Computed values

| formula | space group | functional | result |
|---|---|---|---|
| NbHg | Pmma | GGA-PBEsol | DOS within ~0.2 eV of EF 0.842 states/eV per atom; mean carrier speed at the Fermi energy 3.254 10⁵ m/s |
| Se1 Te1 V1 | P-6m2, #187 | PBE+D3(BJ) | DOS within ~0.2 eV of EF 0.664 states/eV per atom; degree of spin polarisation around EF -29.01 %; largest on-site spin moment 0.784 μB |